| formula | space group | case | functional | remark | result |
|---|---|---|---|---|---|
| reaction Rh(EtCp)(chd)* → Rh(cyclo[C(CHCH3)CHCHCHCH])(chd)* + H* on Rh(211) precovered with 1.1 (EtCp) per nm² | - | 1.78 nm² cell, chd: 1,3-cyclohexadiene | optB88-vdW//rev-vdW-DF2 | the same calculation in rev-vdW-DF2 missed its lab check on clean surfaces' barriers; DFT didn't follow the whole path | transition-state level on the energy profile, with the gas-phase reactant as zero -2.54 eV |
| uncovered (110) face of tungsten | - | Ti atom (bonded to 4 Cl, and to 4 W of the surface) of intact adsorbed TiCl4, coverage 0.88 per nm² | PBEsol ΔSCF on r2SCAN+rVV10 geometries | its lab check passed, but had no case like this; its calibration, in a metal, may not carry over; at best metastable, as a reacted form is lower; less sure for a transition metal in a compound | Ti 2p3/2 binding energy (referenced to the Fermi level, calibrated to one measured line) 454.40 eV |
| fragmentation of the vapor-phase tetrahydrofuran adduct MoO2Cl2·THF on electron capture into a neutral oxygen atom and [MoOCl2·THF]⁻ (a cluster of weakly bound fragments) | - | thf: tetrahydrofuran | B2GP-PLYP-D3(BJ)//ωB97X-D3(BJ) | not checked against measurements | E_th (thermochemical, 0 K) 4.68 eV |
| polar o-HfO2 co-doped with cation-site Y (3.12%) and anion-site F (1.56%) | - | stress-free, one quasi-random Hf31YO63F cell, single domain, axis 1 the long one and 3 along the polarization as counted from fluorite | r2SCAN+rVV10 | - | clamped-ion piezoelectric constant e33 0.60 C/m2; ion-relaxation contribution to e33 -1.98 C/m2; clamped-ion elastic stiffness C33 448 GPa |
| aqueous acid attack by H3O⁺ on cluster-modeled SiO2 (Si(OSiH3)F2-OSiH3) with hydrolytic Si-O bond rupture | - | 4 further explicit waters, etchant at 1 mol/L, associative path | PBE0-D3(BJ)/SMD//B3LYP-D4 | this method missed its lab check; probably too high, as the hydronium must stay beside the bond | Gibbs free energy of the reactant complex relative to the separated reactants at 25 °C 32.2 kJ mol⁻¹; ΔG_TS1 relative to the sum of the isolated reactants (Si–O bond making, T = 25 °C) 65.5 kJ mol⁻¹; relative free energy ΔG of the adduct IM1 at 25 °C (separated reactants taken as zero) 54.7 kJ mol⁻¹; Gibbs free energy of TS2 (2 H transfers) relative to the separated reactants at 25 °C 63.1 kJ mol⁻¹; ΔG of the second intermediate vs. separated reactants (adduct, 25 °C) 57.2 kJ mol⁻¹; free energy of the third transition state (Si-O bond breaking) with respect to the isolated reactants at 25 °C 65.5 kJ mol⁻¹ |
| alpha-Al2O3 | R-3c | substitutional silver on the aluminum site (Ag_Al), charge 0, spin 1, about C3 symmetry, nucleus: O with 3 Al at 1.84 to 1.99 Å and 1 Ag at 2.13 Å, 2.13 Å from the atom with the most spin, mean of 3 alike | r2SCAN on HSE06 geometries | - | quadrupolar coupling constant χ of oxygen-17 2.60 MHz; Voronoi atomic spin population ρ 0.181 electrons |
| bilayer of WSiGeN4 (N-Ge-N-W-N-Si-N from the bottom) on WSiGeN4 (N-Si-N-W-N-Ge-N from the bottom) in AbBcBbA BaAcAaB stacking | - | sites lettered from the bottom, anions in capitals | DFT (LDA) | not checked against measurements | VB edge position relative to E_vac on the upper side -5.050 eV; conduction band edge E_c relative to the vacuum level on the upper side -3.543 eV |
| (101) surface of α-cristobalite SiO2 with 4.9 Q³ silanols/nm² | - | band of the Si-O stretch of OH bonded to Si (mixed with the bend of OH bonded to Si; motion of the slab's own bonds; 5 modes per cell) at the reacting site before the step O-H* + Si(nPr)Cl3 → O-Si(nPr)Cl2* + HCl, 1.6 nm² cell | r2SCAN+rVV10 | such values missed their lab check in r2SCAN+rVV10 | intensity-weighted centroid of the harmonic frequencies 915 cm-1; vibrational wavenumber in the harmonic approximation with hydrogen exchanged for deuterium 873 cm-1 |
| gaseous Sc(OEt)3⁺ | - | doublet, cation of: triethoxoscandium | ωB97X-D3(BJ) | - | vibrational zero-point energy 5.683 eV |
| argutite (GeO2) | - | substitutional iridium on the germanium site (Ir_Ge), net spin 1 μB at charge 0 and 0 μB at charge -1 | DD-r2SCAN | such values missed their lab check | emission bandwidth at 0 K for electron capture by a center of charge 0 0.60 eV; free-to-bound emission linewidth at 0 K (hole capture in charge state -1) 0.60 eV |
| OH-terminated amorphous InGaZnO4 (6.9 OH nm⁻²) | - | band of the bend of OH bonded to Ga and In (the higher in wavenumber of 2 such; one mode per cell) at the reacting site before the step O-SiH3* + H2O → O-SiH2(OH)* + H2 (earlier: SiH3(NiPr2) binds at O-H and loses NiPr2 as HNiPr2), 1.2 nm² cell | DFT-PBEsol | not checked against measurements; one small patch, and a learned potential made the glass | I_IR per cell (E ⊥ surface) 4.2 km/mol |
| HfZrO4 | Pc | N on O's site next to Si on Hf's site, polar orthorhombic phase, Hf and Zr in alternate (001) planes, charge 0, spin 1/2, on the O site with 2 Hf and 1 Zr at a mean 2.11 Å, about C1 symmetry, nucleus: Si with 4 O at 1.68 to 1.98 Å and 1 N at 1.83 Å, part of the defect, 1.83 Å from the atom with the most spin | DFT-HSE06 | this charge is never the stable one; the isotropic part lacks core polarization | Fermi-contact hyperfine coupling a for silicon-29 41.1 MHz; ²⁹Si dipolar hyperfine coupling T (A∥ = a_iso + 2T) 0.85 MHz |